r2SCAN predicts that H(i) in anticotunnite magnesium silicide has a change in total magnetic moment of the cell on adding one H atom of 0.00 Bohr magnetons.
revTPSS predicts that H(i) in CoAl2 in Fd-3m has a change in total magnetic moment of the cell on adding one H atom of 0.00 Bohr magnetons.
revTPSS gives interstitial H in TbTi2Ga4 in I4/mmm (remark: 4f moments left out) a change in total magnetic moment of the cell on adding one H atom of 0.00 Bohr magnetons.
r2SCAN predicts that H(i) in Ho2CoAl8 in P4/mmm (remark: 4f moments left out) has a change in total magnetic moment of the cell on adding one H atom of 0.00 Bohr magnetons.
r2SCAN gives H(i) in ScAu4 in I4/m a change in total magnetic moment of the cell on adding one H atom of 0.00 Bohr magnetons.
r2SCAN predicts that H(i) in BaCu5P3 in Cmcm has a change in total magnetic moment of the cell on adding one H atom of 0.00 Bohr magnetons.
r2SCAN predicts that H(i) in HfTi2C3 in Immm has a change in total magnetic moment of the cell on adding one H atom of 0.00 Bohr magnetons.
r2SCAN gives H(i) in BaMg5Hg2 in Immm a change in total magnetic moment of the cell on adding one H atom of 0.00 Bohr magnetons.